First-principles data

hydroxylated monoclinic HfO2(-111) with 2.3 terminal and 2.3 bridging OH per nm², after adsorption of 0.8 HF per nm², 1.31 nm² cell; r²SCAN+rVV10; number of back bonds broken in the simulation cell 0.0
rearranged, fluorinated (10-10) surface of wurtzite ZnO with fluorine on it, after adsorbing 6.0 molecules of HF per square nanometer, 1.34 nm² cell; r²SCAN+rVV10 (remark: a rebuilt layer, which a real surface needn't reach); number of back bonds broken in the simulation cell 18
β-Si3N4 (10-10) facet taken from the bare state to a loading of 1.5 adsorbed HCl per nm², 1.32 nm² cell; r²SCAN+rVV10 (remark: a rebuilt layer, which a real surface needn't reach); number of back bonds broken in the simulation cell 3
initially clean cubic TaN(100) after adsorption of 10.4 O atoms per nm², 0.77 nm² cell; r²SCAN+rVV10 (remark: a rebuilt layer, which a real surface needn't reach; r2SCAN+rVV10's magnetism here may be an artefact; the slab may be too thin; the starting surface has a lower form); number of back bonds broken in the simulation cell 20
rearranged configuration of a-Ta2O5 with surface OH after HF adsorption at 0.8 molecules/nm², 1.27 nm² cell; r²SCAN+rVV10 (remark: one patch of a glass that a learned potential made); number of back bonds broken in the simulation cell 0.0
initially clean RuAl(110) after adsorption of 4.0 N atoms per nm², 1.00 nm² cell; r²SCAN+rVV10 (remark: r2SCAN+rVV10's magnetism here may be an artefact); number of back bonds broken in the simulation cell 0.0
HCl-dosed SiO2 (0001) surface (α-quartz, initially 9.7 geminal Si-OH per nm²) after adsorption of 0.7 HCl per nm², 1.44 nm² cell; r²SCAN+rVV10; number of back bonds broken in the simulation cell 0.0
initially bare Cu(110), after adsorbing 16.7 S per nm², 0.72 nm² cell; r²SCAN+rVV10 (remark: a rebuilt layer, which a real surface needn't reach); number of back bonds broken in the simulation cell 54